Simulation summary

cubic indium oxide, Au replacing In (Au<sub>In</sub>), charge +1, spin 1/2, on the In site with 6 O at a mean 2.18 Å, about Ci symmetry, nucleus: In with 6 O at 2.13 to 2.23 Å, 3.87 Å from the atom with the most spin, mean of 2 alike by HSE06 (remark: this charge is never the stable one; rough, as it's sensitive to the k-mesh; the isotropic part lacks core polarization) -> smallest-magnitude principal value of the ¹¹⁵In hyperfine tensor -24.1 MHz, ¹¹⁵In A-tensor principal component (middle in magnitude) -31.5 MHz, largest-magnitude principal value of the ¹¹⁵In hyperfine tensor -32.1 MHz